crystal  system  functional  remark  result
gaseous SiCl3(StBu)  name: (tert-butanethiolato)trichlorosilane  G0W0@ωB97X-D3(BJ)//ωB97X-D3(BJ)  not checked against measurements  binding energy of occupied level 17 (counted from the highest, with levels of like energy grouped) 22.3 eV; binding energy of occupied level 18 (counted from the highest, with levels of like energy grouped) 22.8 eV; binding energy of occupied level 19 (counted from the highest, with levels of like energy grouped) 25.3 eV; binding energy of occupied level 20 (counted from the highest, with levels of like energy grouped) 26.2 eV; binding energy of occupied level 21 (counted from the highest, with levels of like energy grouped) 26.5 eV
gaseous S(OiPr)2  name: diisopropoxosulfur  G0W0@ωB97X-D3(BJ)//ωB97X-D3(BJ)  not checked against measurements  binding energy of occupied level 17 (counted from the highest, with levels of like energy grouped) 21.4 eV; binding energy of occupied level 18 (counted from the highest, with levels of like energy grouped) 22.6 eV; binding energy of occupied level 19 (counted from the highest, with levels of like energy grouped) 24.9 eV; binding energy of occupied level 20 (counted from the highest, with levels of like energy grouped) 25.3 eV; binding energy of occupied level 21 (counted from the highest, with levels of like energy grouped) 31.3 eV; binding energy of occupied level 22 (counted from the highest, with levels of like energy grouped) 32.4 eV